We ran EAM (force field) on the NiCoFe3(11-20) surface in R3m, no. 160 (4.9 Å film) (remark: not the ground state) and found that its surface energy is 1.87 J m-2. When the Y6SbTe3S2(010) surface in C2/m, no. 12 (6.2 Å film) is calculated with PET-MAD-S 1.6 (machine-learned potential), the surface energy is 1.00 J m-2. We ran HSE on the ordered Ga0.6Al0.4P0.4Sb0.6(11-20) surface in R3m, no. 160 (4.1 Å film) (remark: doubtful: it includes the strain energy of another functional's geometry) and found that its surface energy is 0.45 J m-2. We ran r2SCAN+SOC on the AlHf4P(100) surface in I422, no. 97 (16.3 Å film) (remark: doubtful: it includes the strain energy of another functional's geometry) and found that its surface energy is 2.51 J m-2. We ran SevenNet-l3i5+D3(BJ) (machine-learned potential) on the ordered Ba0.5Ca0.5F(11-20) surface in R-3m, no. 166 (10.9 Å film) and found that its surface energy is 0.34 J m-2. We ran GGA-PBEsol on the calcium aluminum silicon nitride(100) surface in P21, no. 4 (14.7 Å film) and found that its surface energy is 1.56 J m-2. We ran PET-OMat-S (machine-learned potential) on the Ni3CoRu2(11-20) surface in P3m1, no. 156 (3.9 Å film) and found that its surface energy is 2.51 J m-2. When the TcSr2O4(001) surface in I4/mmm, no. 139 (19.2 Å film) is calculated with r²SCAN, the surface energy is 0.82 J m-2. When the BiAuBaSe3(100) surface in P21/m, no. 11 (8.4 Å film) is calculated with vdW-DF-cx (remark: doubtful: it includes the strain energy of another functional's geometry), the surface energy is 0.65 J m-2. We ran GGA-PBEsol on the Ru5NbSi4(101) surface in P4/mmm, no. 123 (8.6 Å film) and found that its surface energy is 3.00 J m-2. When the (100) surface of Cs2RhF4Cl2 in I4/mmm (10.4 Å film) is calculated with r2SCAN+D3(BJ)-ATM, the surface energy is 0.22 J m-2. When the Al4Ni2RhIr(11-20) surface in R-3m, no. 166 (8.3 Å film) is calculated with r2SCAN+rVV10, the surface energy is 1.89 J m-2. We ran HSE on the (001) surface of Mg3Pd3Ga2 in Cmcm (19.6 Å film) (remark: doubtful: it includes the strain energy of another functional's geometry) and found that its surface energy is 0.99 J m-2. When the (11-20) surface of NbInS2 in P-6m2 (8.2 Å film) is calculated with HSE (remark: doubtful: it includes the strain energy of another functional's geometry), the surface energy is 1.20 J m-2. When the GaInYN3(100) surface in P21, no. 4 (10.6 Å film) is calculated with PET-OMat-S+D3(BJ) (machine-learned potential), the surface energy is 1.74 J m-2. When the (100) surface of CrB-type YGe in Cmcm (4.2 Å film) is calculated with optPBE-vdW (remark: doubtful: it includes the strain energy of another functional's geometry), the surface energy is 1.51 J m-2. We ran HSE on the Pd3Pt2Fe4(100) surface in C2/m, no. 12 (4.0 Å film) (remark: doubtful: it includes the strain energy of another functional's geometry) and found that its surface energy is 1.78 J m-2. We ran HISS on the Au4BaAs2(100) surface in C2/m, no. 12 (4.0 Å film) (remark: doubtful: it includes the strain energy of another functional's geometry) and found that its surface energy is 0.61 J m-2. When the scandium sesquiselenide(010) surface in P21/m, no. 11 (7.6 Å film) is calculated with r2SCAN+D3(BJ)-ATM, the surface energy is 0.82 J m-2. When the Al3Co4Fe(110) surface in P4/mmm, no. 123 (4.0 Å film) is calculated with PBEsol+SOC, the surface energy is 2.45 J m-2. When the AlGa5N3As3(10-10) surface in P31m, no. 157 (10.7 Å film) is calculated with r²SCAN, the surface energy is -0.17 J m-2. We ran HSE on the Ti2Hf3C2N3(010) surface in Imm2, no. 44 (4.5 Å film) (remark: doubtful: it includes the strain energy of another functional's geometry) and found that its surface energy is 1.73 J m-2. We ran PET-OMAD-S (machine-learned potential) on the thallium monobromide(11-20) surface in P63/mmc, no. 194 (11.2 Å film) and found that its surface energy is 0.15 J m-2. When the (101) surface of CaCu4Zn4 in I4/m (11.4 Å film) is calculated with r²SCAN, the surface energy is 1.28 J m-2. We ran HSE on the InBaGe(11-20) surface in P3m1, no. 156 (9.1 Å film) (remark: doubtful: it includes the strain energy of another functional's geometry) and found that its surface energy is 0.62 J m-2. When the GaMnGe(100) surface in I4/mmm, no. 139 (7.8 Å film) is calculated with MACE-MPA-0 (machine-learned potential), the surface energy is 1.13 J m-2. When the (001) surface of Ir5Rh4 in I4/mmm (3.8 Å film) is calculated with r²SCAN, the surface energy is 2.91 J m-2. When the (100) surface of LaAuO3 in P21/m (15.3 Å film) is calculated with HSE, the surface energy is 0.60 J m-2. When the MgCa2O3(11-20) surface in P-3m1, no. 164 (9.7 Å film) is calculated with sX-LDA (remark: doubtful: it includes the strain energy of another functional's geometry), the surface energy is 1.72 J m-2. When the SnCaF6(001) surface in Fm-3m, no. 225 (12.7 Å film) is calculated with MS2 (remark: doubtful: it includes the strain energy of another functional's geometry), the surface energy is 0.34 J m-2. We ran GGA-PBEsol on the GaRuMg(110) surface in I4mm, no. 107 (9.0 Å film) and found that its surface energy is 1.62 J m-2. We ran DFT-LDA on the (10-10) surface of ScIn2N3 in P-3m1 (11.3 Å film) (remark: doubtful: it includes the strain energy of another functional's geometry) and found that its surface energy is 2.70 J m-2.